Within PBE0, Mn substituting for B (6-fold site) in alpha-B [R-3m] (1 in 48) is found to have a computed largest eigenvalue gap in the neighborhood of the Fermi level of 2.099 eV and a computed ε(lowest unoccupied) − ε(highest occupied) of 2.099 eV. When undoped B (phase not stated) is measured, the band gap is 1.55 eV (298 K).
Within r2SCAN meta-GGA, Au incorporated on the Pd sublattice (AuPd) in SrCa₂Pd₂ [P4/mbm] (1 in every 12 substituted) is found to have a length of lattice vector a of 7.991 Å, a unit cell dimension c of 4.218 Å, a mean dopant-site bond length (CN = 9) of 3.148 Å and a relative change in volume per atom of 0.568 %.
K incorporated on the Sr sublattice (KSr) in SrAg₂S₂ [Fddd] (1 in every 6 substituted) was studied in DFT (PBEsol), where its ΔE_sub equals 2.94 eV.
A sheet of Li2HfBr6 [P-31m] (2 layers) was studied in SevenNet-0+D3(BJ) (machine-learned potential), where its cleavage energy equals 0.20 J/m2.
Within DFT (PBEsol), the (110) surface of Sc₃RuPd₂ [P4/mmm] (t_film = 9.1 Å) is found to have a computed band-gap energy of 0.00 eV.
The (100) surface of Nb₅Bi [Cmmm] (t_film = 4.6 Å) was studied in HSE06 hybrid DFT, where its work function equals 4.33 eV.
The (110) surface of BaSiF6 [Fm-3m] (12.1 Å film) was studied in HSE12+SOC, where its computed band-gap energy equals 7.62 eV.
A neutral W vacancy in TiNbWN3 [P-6] (36-atom cell, from the pure elements) was studied in HSE06 hybrid DFT (remark: doubtful: it includes the strain energy of another functional's geometry), where its formation energy E_f equals 2.83 eV.
Within WC, the (110) surface of CaMgY₂ [P4/mmm] (t_film = 10.6 Å) is found to have a DOS near E_F (about ±0.2 eV) of 1.530 states/eV per atom.
Within r2SCAN+SOC, the (110) surface of RuIr₃ [P4/mmm] (t_film = 7.6 Å) is found to have a surface energy per unit area of 3.21 J/m2.
ordered Sc₀.₇₅In₀.₁₂₅Ga₀.₁₂₅N [C2] was studied in DFT (PBEsol), where its formation energy from the elements equals -1.53 eV per atom.
Within rVV10, a sheet of MnC2O6 [R-3] (4 layers) is found to have an IP of 7.74 eV.
Within DFT (PBEsol), the (010) surface of AuCuSn₃ [P-1] (t_film = 13.8 Å) is found to have an average nearest-neighbor distance of 2.717 Å, a separation of the film's two opposite outermost atomic planes of 11.85 Å and a minimum interatomic distance of 2.571 Å.
Within r2SCANh, Mo substituting for Ta in Mg4AlTaO8 [F-43m] (1 in 4) (remark: doubtful: the run may have ended in a false, metastable or unconverged electronic or spin state) is found to have a computed largest eigenvalue gap in the neighborhood of the Fermi level of 2.859 eV and a computed ε(lowest unoccupied) − ε(highest occupied) of 0.000 eV.
Within r2SCAN meta-GGA, CsKNaP [P-3m1] (remark: doubtful) is found to have a directional harmonic mean hole mass ⟨1/m_h*⟩⁻¹ of 1.281 m_0.
The (100) surface of Ga₃PAs₂ [C2] (t_film = 5.9 Å) was studied in HSE06 hybrid DFT, where its computed minimum direct band gap equals 0.873 eV.